Calculated properties

* ScSi (Cmcm), 0.2 at.% excess Si: r2SCAN + dilute-defect thermodynamics (remark: this method missed its lab check on diffusion in compounds) sum of effective vacancy formation and migration energies for Sc vacancy diffusion along b at 300 °C 3.50 eV, Arrhenius activation energy of Db for the Sc antisite-vacancy pair at 300 °C, including defect formation and migration 13.27 eV, sum of effective formation and migration energies for Sc interstitial diffusion along b at 300 °C 8.97 eV